First-principles data

At the hybrid DFT (HSE06) level, N on O's site next to Sn on Hf's site in monoclinic HfO2 (P21/c) (in its lowest form at each charge) (remark: its two charges lie on unlike sites or axes; not checked against measurements) shows an E(+2/+1) - E_VBM of 1.68 eV, a ∂(ε(+2/+1) − E_VBM)/∂P of -3 meV/GPa and a pressure coefficient of the energy separation from the (+2/+1) level up to the CBM of 3 meV/GPa. At the r2SCAN+rVV10 on r2SCAN geometries level, one impact of a neutral 50 eV Ar atom on tetragonal α-cristobalite SiO₂(101) with 4.9 singly hydroxylated Si per nm² (along the normal, straight-in line passing 0.60 Å from H (z = +0.1 Å) and 1.31 Å from O (z = −0.3 Å), z from the top, slab at 0 K, when the projectile feels its largest force) (remark: not checked against measurements; one trajectory, not a mean) shows an E_pot relative to the resting slab plus the isolated projectile of 26.82 eV.